DFT results

Crystal, Space group, Case, Functional, Result
SrY2O4, Pnma, temperature: 600, Boltzmann equation in the hybrid HSE06, "average lattice thermal conductivity at 600 K from the Boltzmann transport equation (HSE06) 2.14 W/m·K; LTC in the most thermally resistive direction at 600 K from the phonon Boltzmann equation at the HSE06 level 1.54 W/m·K; lattice thermal conductivity anisotropy ratio κ_max/κ_min at 600 K (BTE, HSE06) 2.11; average phonon linewidth-to-frequency ratio at 600 K from the Boltzmann transport equation with HSE06 6.07 %; off-diagonal share of the lattice thermal conductivity at 600 K in an HSE06 BTE calculation 29.66 %"
ordered CuAlTe₁.₅S₀.₅, C2, -, "strained cells' levels (r2SCAN, without spin-orbit coupling)", deformation potential Ξ of the conduction band 3.3 eV